A Ga atom (bonded to 4 O at 1.83 to 1.87 Å) (the 3rd highest in coupling of 4 such) in a-In–Ga–Zn–O with cation ratio In:Ga:Zn = 1:4:1 (non-defective cell, melt-quench realization 1) was studied in LAK on r²SCAN geometries (remark: such values missed their lab check; a learned potential made the glass), where its gallium-71 quadrupolar coupling C_Q equals -10.9 MHz.
Within HSE06 (partly with r²SCAN force constants) + T-matrix and Boltzmann transport, a Co_Ga center in zinc blende GaP (F4̄3m) (charge state -1, 3 unpaired electrons, free-carrier scattering neglected, defect concentration 1 × 10²⁰ cm⁻³) (remark: the same calculation in r2SCAN missed its lab check on dopants that give free carriers; leaves out scattering by the defect's spin or reorientation; the change in the bonds probably reaches beyond the atoms calculated) is found to have a LTC at 300 K with the defect modelled solely by its mass difference ΔM of 109 W/m·K.